{"compound": "N2 adsorbate on the Mo(110) slab with a pre-existing adlayer of 2.3 Cp rings/nm²", "system": "surface cell area 1.75 nm²", "method": "rev-vdW-DF2", "nearest-neighbour N_ads–Mo_surf distance [Å]": 2.06, "N–N bond length in the adsorbate [Å]": 1.33}